Computed values

Within BEEF-vdW, SrGeCl6 in Fm-3m is found to have a Voigt–Reuss–Hill shear modulus of 8.23 GPa, a Hill-averaged Young's modulus of 21.98 GPa, an elastic constant C11 of 55.55 GPa, an elastic constant C12 of 5.69 GPa and an elastic constant C44 of 3.03 GPa.

Mg2TaN3 (magnesium tantalum nitride) in C2/m was studied in PET-OMAD-S (machine-learned potential), where its Voigt–Reuss–Hill shear modulus equals 138.7 GPa, its Hill-averaged Young's modulus equals 333.9 GPa, its Poisson's ratio (Hill) equals 0.204, its longitudinal wave velocity of the polycrystalline aggregate equals 7.165 km/s, its transverse sound velocity v_t of the polycrystalline aggregate equals 4.368 km/s and its Debye temperature Θ_D from the average sound velocity equals 659.3 K.

Lu2Ni2Te (lutetium nickel telluride) in P-6m2 was studied in PET-OMat-S (machine-learned potential), where its Voigt–Reuss–Hill shear modulus equals 28.68 GPa, its Hill-averaged Young's modulus equals 77.31 GPa, its elastic constant C11 equals 119.0 GPa, its elastic constant C12 equals 79.37 GPa, its elastic constant C13 equals 58.55 GPa and its elastic constant C33 equals 131.1 GPa.

Within PET-OMat-S (machine-learned potential), CoPtGe (cobalt platinum germanide) in F-43m is found to have a Voigt–Reuss–Hill shear modulus of 45.24 GPa, a Hill-averaged Young's modulus of 124.5 GPa, an elastic constant C11 of 252.6 GPa, an elastic constant C12 of 124.2 GPa, an elastic constant C44 of 35.69 GPa and a Poisson's ratio (Hill) of 0.376.

intermetallic Zr4Al in I4/m was studied in EAM (force field), where its Voigt–Reuss–Hill shear modulus equals 21.60 GPa, its Hill-averaged Young's modulus equals 59.80 GPa, its elastic constant C11 equals 108.1 GPa, its elastic constant C12 equals 69.59 GPa, its elastic constant C13 equals 80.92 GPa and its elastic constant C33 equals 96.24 GPa.

Within PET-OMAD-S (machine-learned potential), ordered Cs0.5Rb0.5GaS2 in C2 is found to have a Voigt–Reuss–Hill shear modulus of 7.40 GPa, a Hill-averaged Young's modulus of 19.11 GPa, an ω_max(Γ) of the simulation cell of 380.9 1/cm, a Poisson's ratio (Hill) of 0.291, a longitudinal wave velocity of the polycrystalline aggregate of 2.695 km/s and a transverse sound velocity v_t of the polycrystalline aggregate of 1.464 km/s.

Within MACE-MPA-0 (machine-learned potential), K2O in Pnma is found to have a Voigt–Reuss–Hill shear modulus of 11.12 GPa, a Hill-averaged Young's modulus of 29.07 GPa, a Poisson's ratio (Hill) of 0.307, a longitudinal wave velocity of the polycrystalline aggregate of 4.083 km/s, a transverse sound velocity v_t of the polycrystalline aggregate of 2.155 km/s and a Debye temperature Θ_D from the average sound velocity of 256.9 K.

KLiPdF6 (potassium lithium palladium fluoride) in P312 was studied in GGA-PBEsol, where its Voigt–Reuss–Hill shear modulus equals 13.09 GPa, its Hill-averaged Young's modulus equals 33.99 GPa, its elastic constant C11 equals 47.95 GPa, its elastic constant C12 equals 20.06 GPa and its elastic constant C13 equals 19.19 GPa.

Within PET-MAD-S 1.6+D3(BJ) (machine-learned potential), lithium thiogallate in I-42d is found to have a Voigt–Reuss–Hill shear modulus of 23.96 GPa, a Hill-averaged Young's modulus of 61.77 GPa, an elastic constant C11 of 68.97 GPa, an elastic constant C12 of 32.58 GPa, an elastic constant C13 of 42.09 GPa and an elastic constant C33 of 68.23 GPa.

Within SevenNet-0 (machine-learned potential), KLaO2 (potassium lanthanum oxide) in P6_3/mmc is found to have a Voigt–Reuss–Hill shear modulus of 28.22 GPa, a Hill-averaged Young's modulus of 74.11 GPa, an elastic constant C11 of 144.4 GPa, an elastic constant C12 of 62.43 GPa, an elastic constant C13 of 28.46 GPa and an elastic constant C33 of 92.95 GPa.

SrScCuTe3 in Cmcm was studied in PET-OMAD-S (machine-learned potential), where its Voigt–Reuss–Hill shear modulus equals 17.42 GPa, its Hill-averaged Young's modulus equals 45.90 GPa, its Poisson's ratio (Hill) equals 0.317, its longitudinal wave velocity of the polycrystalline aggregate equals 3.296 km/s, its transverse sound velocity v_t of the polycrystalline aggregate equals 1.705 km/s and its Debye temperature Θ_D from the average sound velocity equals 190.0 K.

Within SevenNet-0 (machine-learned potential), intermetallic MgPb5 in P-62m is found to have a Voigt–Reuss–Hill shear modulus of 3.61 GPa, a Hill-averaged Young's modulus of 10.50 GPa, an elastic constant C11 of 43.89 GPa, an elastic constant C12 of 37.37 GPa, an elastic constant C13 of 34.15 GPa and an elastic constant C33 of 47.07 GPa.

intermetallic Zr4Zn3In in P4/mmm was studied in SevenNet-0 (machine-learned potential), where its Voigt–Reuss–Hill shear modulus equals 19.81 GPa, its Hill-averaged Young's modulus equals 55.33 GPa, its elastic constant C11 equals 122.3 GPa, its elastic constant C12 equals 60.33 GPa, its elastic constant C13 equals 85.10 GPa and its elastic constant C33 equals 96.86 GPa.

ordered Sr3As0.5P1.5 in Cm was studied in PET-MAD-S 1.6 (machine-learned potential) (remark: doubtful: it relaxed to a cell whose proportions differ from the given one's by over 8%), where its Voigt–Reuss–Hill shear modulus equals 17.50 GPa, its Hill-averaged Young's modulus equals 44.79 GPa, its ω_max(Γ) of the simulation cell equals 242.3 1/cm, its mixing energy relative to Sr3P2 and Sr3As2 in the P-3m1 structure equals 1.728 meV atom⁻¹, its Poisson's ratio (Hill) equals 0.280 and its longitudinal wave velocity of the polycrystalline aggregate equals 3.974 km/s.

Within SevenNet-0 (machine-learned potential), CsAlC2S3O3 in P1 is found to have a Voigt–Reuss–Hill shear modulus of 14.31 GPa, a Hill-averaged Young's modulus of 35.77 GPa, an ω_max(Γ) of the simulation cell of 1353 1/cm, a Poisson's ratio (Hill) of 0.249, a longitudinal wave velocity of the polycrystalline aggregate of 3.959 km/s and a transverse sound velocity v_t of the polycrystalline aggregate of 2.288 km/s.

ordered Pt3Te1.5Se0.5 in R3 was studied in GGA-PBEsol, where its Voigt–Reuss–Hill shear modulus equals 34.03 GPa, its Hill-averaged Young's modulus equals 93.51 GPa, its elastic constant C11 equals 184.0 GPa, its elastic constant C12 equals 114.8 GPa, its elastic constant C13 equals 80.71 GPa and its elastic constant C33 equals 194.0 GPa.